* Tl3GaAlSb5 in Imm2, on the lattice of In3GaAlSb5: r²SCAN mean distance to the closest neighbouring atom 2.738 Å, average Tl-site bond length (4 nearest neighbors) 2.836 Å
* CuCl2, nanosheet, uniaxially strained in-plane by +2.4%, normal to a shortest lattice vector, remaining dimensions unchanged: r²SCAN mean distance to the closest neighbouring atom 2.277 Å, thickness d from the bottommost to the topmost atom 2.701 Å, shortest bond length from Cl to its first coordination sphere 2.277 Å, longest Cl bond length in the first coordination shell 2.277 Å
* Mo2ZnC in R-3m, on the lattice of Cr2ZnC: r²SCAN mean distance to the closest neighbouring atom 2.160 Å, average Mo-site bond length (3 nearest neighbors) 2.029 Å
* trigonal Bi2Cu4Ni5Sb in P3m1, with the lattice vectors of Ni5Cu4Sn2Sb: r²SCAN mean distance to the closest neighbouring atom 2.522 Å, mean first-shell distance ⟨R⟩ for the Bi site 2.706 Å
* trigonal Pb2VTiS8 in P-3m1, with the lattice vectors of TiVSn2S8: r2SCAN+D3(BJ) mean distance to the closest neighbouring atom 2.518 Å, average Pb-site bond length (6 nearest neighbors) 2.607 Å
* tetragonal Sn2Nb5V in P-4m2, -0.8% equibiaxial strain in (100): r²SCAN (remark: doubtful: the cells may differ in a second way, such as a distortion that only some of them made, so their differences needn't come from the stated change) mean distance to the closest neighbouring atom 2.650 Å, shortest bond length from Sn to its first coordination sphere 2.906 Å, longest Sn bond length in the first coordination shell 2.957 Å, strain component in the direction normal to (100) 1.496 %
* hexagonal Sc2TlRbSe4 in P-6m2, with the lattice vectors of RbTlSc2S4: HSE mean distance to the closest neighbouring atom 2.788 Å, average Se-site bond length (3 nearest neighbors) 2.662 Å
* monoclinic Pt2TaS4Te2 in C2/m, biaxially strained by +4.5% in the (001) plane, cell otherwise fixed: r²SCAN mean distance to the closest neighbouring atom 2.509 Å, shortest bond length from S to its first coordination sphere 2.412 Å, longest S bond length in the first coordination shell 2.488 Å